1. α-cristobalite SiO2(101) with a single-silanol density of 4.9 nm⁻², band of the O-H stretch of weakly hydrogen-bonded OH bonded to Si (the higher in wavenumber of 2 such; 2 modes per cell) at the reacting site before the step O-SiMe3* + SiCl4 → O-SiCl3* + SiMe3Cl (earlier: SiMe3(NMe2) binds at O-H and loses NMe2 as HNMe2), 1.6 nm² cell: PBEsol average length of the stretching bonds 0.980 Å